We ran PBEsol+D3(BJ) on BaCaHg2Ge2 in P-3m1 (1 + 1 superlattice) and found that its density of states within about 0.4 eV of the Fermi energy is 0.258 states/eV per atom.
We ran HSE03 on Hf2Mg in R-3m, rhombohedral and found that its density of states within about 0.4 eV of the Fermi energy is 0.466 states/eV per atom.
We ran WC on Cu2LaCaSi2Ge2 in Amm2, orthorhombic (1 + 1 superlattice) (remark: doubtful: it includes the strain energy of another functional's geometry) and found that its formation energy per atom is -0.5 eV/atom.
When ScSeF in P4/nmm, tetragonal is calculated with TASK, the conduction-band effective mass is 0.53 m0.
When CoTi4 in I4/m, tetragonal is calculated with SCAN (remark: doubtful: it includes the strain energy of another functional's geometry), the formation energy per atom is -0.1 eV/atom.
We ran WC on W2TiTa in P4/mmm, tetragonal (1 + 1 superlattice) and found that its density of states within about 0.4 eV of the Fermi energy is 1.149 states/eV per atom.
We ran DFT-PBEsol on FeAlAg2Cl6I2 in P1, triclinic (2 + 2 superlattice) and found that its formation energy per atom is -0.8 eV/atom.
We ran DFT-r2SCAN on NiZr4 in I4/m, tetragonal and found that its cell volume per atom is 20 Å3/atom.